DFT results

When CsHgSb (space group R3m) is calculated with PBEsol, the stiffness matrix element C33 is 31.83 GPa, the stiffness matrix element C44 is 0.53 GPa and the ν_VRH is 0.374.
We ran PET-OMat-S (machine-learned potential) on Y2Ir2In (space group Immm) and found that its lowest Γ-point phonon frequency excluding acoustic modes (imaginary reported as negative) is 76.27 1/cm.
We ran r2SCAN on Hf3Ta5V4 (space group I4mm) and found that its mass per unit volume is 12.97 g/cm³, its avg. NN distance r_NN is 2.747 angstrom, its a is 4.596 angstrom, its c lattice constant is 19.93 angstrom, its average distance between Ta and its 14 nearest neighbours is 3.060 angstrom and its average distance between Hf and its 14 nearest neighbours is 3.066 angstrom.
When CsRbHgTe (space group F-43m) is calculated with SevenNet-0+D3(BJ) (machine-learned potential), the volume per atom is 40.0 A^3/atom.
When Al4Se3S3 (space group Cm) (uniaxially strained by -1% along [001]) is calculated with r²SCAN+D3(BJ), the distance from S to its farthest first-shell neighbor is 2.370 angstrom and the avg. transverse strain ε_T is 0.239 %.
We ran SOGGA on Ta5Mo (space group P4/mmm) and found that its electronic density of states near the Fermi level (within about 0.4 eV) is 1.118 states/eV per atom.
We ran LAK on SrCa2AgN (space group P4/mmm) and found that its heat of formation is -0.51 eV atom⁻¹.
We ran PBEsol on PtFe2 (space group Fm-3m) (remark: without LO-TO splitting) and found that its top zone-centre optical mode is 213 1/cm.